The recoil ejection of SiCl from the surface of H-terminated Si(100)-(2×1) (initially one H per dimer atom) with 5.1 H atoms per nm² replaced by Cl (SiCl group with 3 Si–Si bonds to the solid and its Si at 1.93 Å below the outermost atom, launched as a whole with 9.554 eV along the outward normal, 1.18 nm² surface cell, T = 0 K, single trajectory) was studied in r2SCAN molecular dynamics, where its maximum substrate atom displacement at the moment of SiCl escape equals 1.41 Å.